Simulation summary

r²SCAN+rVV10//rev-vdW-DF2 predicts that the reaction N2O* → NO* + N* on Ru(0001) precovered with 2.0 CH2CHCHCH2 per nm² (1.02 nm² cell) (remark: the same calculation in rev-vdW-DF2 missed its lab check on clean surfaces' barriers; the clean surface's value is doubtful) has a transition-state energy relative to that on the clean surface, both referenced to the gas phase of -0.15 eV.